crystal, space group, case, theory, remark, formation energy E_f [eV]
NbMo3As6, Cm, "V_Mo (q = 0) (next to 6 As, 3 Mo and 2 Nb), 30-atom cell, from the pure elements", PET-OMat-S (machine-learned potential), -, 2.26
Ir3Cu, C2/m, "neutral Ir vacancy (next to 3 Cu and 9 Ir), 36-atom cell, Ir-rich", HSE, doubtful: it includes the strain energy of another functional's geometry, 2.52
YGa3, Pm-3m, "neutral Ga-on-Y antisite, 32-atom cell, Y-rich", GGA-PBEsol, -, 3.96
SrCaRu2Ge2, P4mm, "neutral Ca-on-Sr antisite, 24-atom cell, from the pure elements", GGA-PBEsol, -, -0.16
Hf2TiS2Se4, P-3m1, "V_S (q = 0), 36-atom cell, from the pure elements", r²SCAN+D3(BJ), -, 2.56
Zr3Co2In3, P31m, "neutral Co vacancy, 24-atom cell, from the pure elements", PET-OMat-S (machine-learned potential), -, 1.03
CaNbPd6, P4/mmm, "V_Ca (q = 0), 32-atom cell, from the pure elements", r²SCAN, doubtful, 3.58
Y3RhAl3Sn2, P31m, "neutral Al-on-Y antisite, 27-atom cell, from the pure elements", GGA-PBEsol, -, 2.26